Q: What does r2SCAN+rVV10 give for a surface Ga atom (bonded to 3 N, and to Ru of the adsorbate; 0.3 Å above the adsorbate-free surface's top heavy atom) beside intact adsorbed RuCp2 on clean GaN(10$\bar{1}$0) slab (surface coverage 1.01 nm⁻²) (remark: partly dissociated, with a bond stretched by over 18%)?
A: The shortest Ga–N bond length is 2.01 Å, the largest bond length d(Ga–N) is 2.02 Å and the Ga–Ru(ads) bond length is 2.53 Å.